Computed values

Q: What does GGA-PBEsol give for TaW4C5 (P-6m2, No. 187) (+3% biaxial strain in the (0001) plane)?
A: The strain along the (0001) plane normal is -1.029 %.